Simulation summary

manganese copper zinc phosphide (MnCuZnP2) (P3m1)
functional: r2SCAN+rVV10
net magnetization: 0.83 μ_B/atom

intermetallic VWCr2 (P4/nmm)
functional: DFT-r2SCAN
formation energy: -0.01 eV atom⁻¹